[PET-OMAD-S (machine-learned potential)] TaVCSi in P-3m1: lowest zone-center optical phonon frequency (negative if imaginary) = 104.7 cm-1